Calculated properties

[DFT-PBE] (100)-oriented Hf4AgIn surface in C2/m, film thickness 11.6 Å: surface energy per unit area = 2.62 J m-2